{"formula": "Cu substituting for Si at the (114)[1-10] symmetric tilt grain boundary in C11b MoSi2", "case": "most stable site, one solute atom per 0.81 nm²", "xc": "r2SCAN meta-GGA", "nearest Si neighbor distance of the Cu solute [Å]": 2.21, "nearest Mo neighbor distance of the Cu solute [Å]": 2.60, "q_Bader of the Cu solute [e]": -0.45, "Voronoi polyhedral volume of the Cu solute atom [Å^3]": 12.9}